crystal & symmetry & theory & result \\
\hline
Cu$_{3}$Ag & No. 12 & r²SCAN & ⟨V$_{Bader}$⟩(Cu) 12.0 Å^3; ⟨V$_{Bader}$⟩(Ag) 15.9 Å^3 \\
Ti3RhN & Cmcm & r²SCAN & ⟨V$_{Bader}$⟩(Ti) 10.4 Å^3; ⟨V$_{Bader}$⟩(Rh) 24.2 Å^3; ⟨V$_{Bader}$⟩(N) 11.4 Å^3 \\
Ba$_{2}$Zn$_{17}$ & No. 166 & r²SCAN & ⟨V$_{Bader}$⟩(Ba) 24.9 Å^3; ⟨V$_{Bader}$⟩(Zn) 16.6 Å^3 \\
Ca2Au6Si & Fm-3m & r²SCAN & ⟨V$_{Bader}$⟩(Ca) 13.3 Å^3; ⟨V$_{Bader}$⟩(Au) 24.5 Å^3; ⟨V$_{Bader}$⟩(Si) 9.5 Å^3 \\
BaHf2CuAs4 & Cmcm & r²SCAN & ⟨V$_{Bader}$⟩(Ba) 25.8 Å^3; ⟨V$_{Bader}$⟩(Hf) 14.6 Å^3; ⟨V$_{Bader}$⟩(Cu) 13.6 Å^3; ⟨V$_{Bader}$⟩(As) 28.5 Å^3 \\
Cu$_{5}$Al$_{2}$ & No. 66 & r²SCAN & ⟨V$_{Bader}$⟩(Cu) 14.4 Å^3; ⟨V$_{Bader}$⟩(Al) 8.2 Å^3 \\
PtAu$_{8}$Zn$_{2}$ & No. 12 & r²SCAN & ⟨V$_{Bader}$⟩(Pt) 17.6 Å^3; ⟨V$_{Bader}$⟩(Au) 17.9 Å^3; ⟨V$_{Bader}$⟩(Zn) 11.2 Å^3 \\
MgPdAg14 & Amm2 & r²SCAN & ⟨V$_{Bader}$⟩(Mg) 6.2 Å^3; ⟨V$_{Bader}$⟩(Pd) 19.7 Å^3; ⟨V$_{Bader}$⟩(Ag) 17.7 Å^3 \\
CuScTe2 & P2/m & r²SCAN+rVV10 & ⟨V$_{Bader}$⟩(Cu) 15.1 Å^3; ⟨V$_{Bader}$⟩(Sc) 11.9 Å^3; ⟨V$_{Bader}$⟩(Te) 37.0 Å^3 \\
NaAlNpO$_{5}$ & No. 15 & r²SCAN+U & ⟨V$_{Bader}$⟩(Na) 9.2 Å^3; ⟨V$_{Bader}$⟩(Al) 3.6 Å^3; ⟨V$_{Bader}$⟩(Np) 13.9 Å^3; ⟨V$_{Bader}$⟩(O) 16.9 Å^3 \\
La$_{2}$Ag & No. 123 & r²SCAN & ⟨V$_{Bader}$⟩(La) 30.9 Å^3; ⟨V$_{Bader}$⟩(Ag) 30.9 Å^3 \\
CaMgAu$_{6}$ & No. 123 & r²SCAN & ⟨V$_{Bader}$⟩(Ca) 11.7 Å^3; ⟨V$_{Bader}$⟩(Mg) 5.7 Å^3; ⟨V$_{Bader}$⟩(Au) 21.7 Å^3 \\